Crystal; System; Functional; Remark; Shortest C–Cu interatomic distance [Å]; Bader partial charge on the C solute [e]; Volume of the C solute's Voronoi cell [Å^3]
C interstitial at the asymmetric Σ27 (1 4̄ 1)/(1̄1 4̄ 5) grain boundary in fcc Cu (35.4° misorientation); ML-potential energy ranking 1 of 65 (1 = lowest energy), solute loading 1.23 atoms per nm²; r²SCAN; the solute changed the boundary's structure; 2.02; -1.04; 7.7